DFT results

r²SCAN run on Zr3N2O3 (#36) finished: longest N bond length in the first coordination shell = 2.241 angstrom
rev-vdW-DF2 run on AlB3N4 (#25), at a pressure of 1 GPa finished: longest N bond length in the first coordination shell = 1.585 angstrom, relative volume change = -2.793 %